crystal; space group; case; theory; remark; result
reaction N2* → 2 N* on Si-terminated HfSi(210) (axes b < c < a); -; -; optB88-vdW//rev-vdW-DF2; not checked against measurements; surface reaction energy ΔE, each adsorbate in its own cell -2.00 eV
Co; Fm-3m; self-supporting film (orientation (110), thickness 0.73 nm), 6 monolayers; DFT-PBEsol; not checked against measurements; "formation energy per atom relative to the parent bulk crystal at 0 K 0.505 eV atom⁻¹; surface excess energy based on nominal area at 0 K 2.87 J m⁻²"
a-Al2O3 with a surface OH coverage of 7.2 per nm²; -; reaction butanal → butanal* (bound by its C and its O), 1.11 nm² supercell, gas pressure 10 Pa; transition-state theory on HSE06-D3(BJ)//r2SCAN+rVV10; "r2SCAN+rVV10 missed its lab check on sticking probabilities; includes a surface proton's move; one patch of a glass that a learned potential made; the product can fall back, so it assumes a further step that takes 1 s; the product is barely a minimum; the slab has a lower form; with estimated vibrations"; "log10 of the net rate per site in s⁻¹ at 150 °C, ignoring competing reactions -8.8; log10 of the net rate per site in s⁻¹ at 250 °C, ignoring competing reactions -9.9; log10 of the net rate per site in s⁻¹ at 350 °C, ignoring competing reactions -10.7; log10 of the net rate per site in s⁻¹ at 450 °C, ignoring competing reactions -11.3"
the gas-phase ion-pair formation e⁻ + Al(OMe) → Al⁺ + OCH3⁻ + e⁻; -; -; CCSD(T)//ωB97X-D3(BJ); not checked against measurements; thermochemical threshold E_th(0 K) 9.51 eV
N_O in amorphous In-Ga-Zn-O (In:Ga:Zn = 5:1:3); -; charge +1, as N bonded to an O, with O bonded to In at 2.23 Å, In at 2.27 Å, In at 2.56 Å, and N bonded to In at 2.15 Å, In at 2.16 Å; DFT-r2SCAN; "a learned potential made the glass; in a larger cell the conduction band may take its electrons"; "d(O–N) 1.535 Å; highest harmonic LVM wavenumber of the defect in a rigid host 662 cm^-1; QTAIM charge of that O atom -0.89 e; QTAIM charge of that N atom -0.79 e"
bare W(110) surface; -; "bis(cyclopentadienyl)dimethylhafnium adsorbed on a full inhibitor layer of bis(dimethylamino)dimethylsilane (bound by SiMe2(NMe2)2 → SiC4H12N* + C2H6N*; 1.3 per nm²), less one molecule per cell,, 1.48 nm² of surface per supercell"; transition-state theory on optB88-vdW//r2SCAN+rVV10; "not checked against measurements; with estimated vibrations"; "Arrhenius parameter E_a of molecular desorption at 250 °C 1.66 eV; log10 of the rate constant for non-dissociative desorption in s⁻¹ at 150 °C 0.5; log10 of the rate constant for non-dissociative desorption in s⁻¹ at 250 °C 4.3; log10 of the rate constant for non-dissociative desorption in s⁻¹ at 350 °C 6.8"
indium zinc oxide (amorphous, 5 In per 1 Zn); -; "O atom (bonded to 3 In and 1 Zn; 2.72 Å from the defect) at an O vacancy holding two H (charge +2; as one H on metal and a hydroxyl; the missing O was bonded to 4 In and 1 Zn; nearest metals Zn at 2.0 Å, In at 2.3 Å, In at 2.6 Å, In at 2.7 Å and In at 2.8 Å)"; DFT-r2SCAN; "not checked against measurements; a learned potential made the glass; without the cell's charged background, about 0.2 eV higher per unit of positive charge; with the core hole its sign may differ"; "O 1s binding energy shift in the initial-state approximation, relative to the O mean in the pristine film 0.30 eV; change in the atom's initial-state O 1s binding energy on introducing the defect 0.40 eV"
gas-phase reaction W(NEt2)5 → W(NEt2)4 + NEt2; -; -; a collision-limit estimate on PBE0-D3(BJ); not checked against measurements; "maximum possible log10 k∞ at 200 °C, k∞ in s⁻¹ 5.2; maximum possible log10 k∞ at 300 °C, k∞ in s⁻¹ 8.0; maximum possible log10 k∞ at 400 °C, k∞ in s⁻¹ 9.9"